Calculated properties

DFT (PBEsol) run on NaGaIn2I6 (R-3) finished: Debye temperature (elastic) = 85.56 K
mBEEF run on Co5Mo (P-62m, hexagonal) (remark: doubtful) finished: cell volume per atom = 11.2 Å^3/atom